When a 2-atom W cluster on CH₃-terminated Si(111), with one CH₃ per top-layer Si atom (lowest-lying isomer found, unreacted with the support) is calculated with rev-vdW-DF2 (remark: the same calculation in r2SCAN+rVV10 missed its lab check), the excess energy per atom relative to the bulk metal is 5.89 eV and the mean adsorption energy per atom relative to free atoms (positive = exothermic) is 2.84 eV.